Computed values

magnesium lead tin telluride MgPb2Sn2Te5 in R3m; DFT-r2SCAN; average volume per atom: 32 A^3/atom